Computed values

amorphous InGaZnO₄ with one O atom replaced by Cl (charge -1, as a chloride ion, with two electrons trapped near it, with Cl bonded to Zn at 2.46 Å, Ga at 2.51 Å, Zn at 2.58 Å) was studied in DFT (r2SCAN) (remark: a learned potential made the glass; in a larger cell the conduction band may take its electrons; the ion has left its site, so it's more like an interstitial near a neutral vacancy), where its highest defect-mode frequency in the harmonic, fixed-host approximation equals 254 cm^-1 and its net Bader charge of that chlorine atom equals -0.68 e.